{"compound": "Ag6Al5", "space_group": "Cm", "system": "neutral Al vacancy (next to 4 Ag and 8 Al), 33-atom cell", "method": "r²SCAN", "N(E) within ~0.4 eV of E_F [states/eV per atom]": 0.292}
{"compound": "CdSr4O5", "space_group": "C2/m, #12", "method": "r²SCAN", "mean atomic volume [Å3/atom]": 16}
{"compound": "Hf4Mn2Fe5Co", "space_group": "C2/m", "method": "GGA-PBEsol", "mean atomic volume [Å3/atom]": 13}
{"compound": "CsCl-type CoSi", "space_group": "Pm-3m", "method": "PBEsol+SOC", "N(E) within ~0.4 eV of E_F [states/eV per atom]": 0.695, "highest spin magnetic moment among all atomic sites [μ_B]": 0.501, "largest magnitude of the atomic orbital moment μ_L [μ_B]": 0.013}
{"compound": "Nb5Se4", "space_group": "I4/m, #87", "system": "Hf incorporated on the Nb sublattice (Hf(Nb)) (12-fold site), 1 out of 15", "method": "HSE", "N(E) within ~0.4 eV of E_F [states/eV per atom]": 0.408}
{"compound": "Rh2Pd", "space_group": "I4/mmm, #139", "system": "Ni incorporated on the Rh sublattice (Ni(Rh)), 1 out of 18", "method": "OFR2", "remark": "doubtful: it includes the strain energy of another functional's geometry", "substitutional energy [eV]": 0.1}
{"compound": "Rb2Cu2TiTe4", "space_group": "C222, #21", "system": "Se incorporated on the Te sublattice (Se(Te)), 1 out of 16", "method": "r²SCAN", "substitutional energy [eV]": -0.5}
{"compound": "Sc2ZrZn", "space_group": "P4/mmm, #123", "method": "GGA-PBEsol", "frequency of the lowest Γ-point optical mode (negative values denote imaginary frequencies) [cm⁻¹]": 124.1}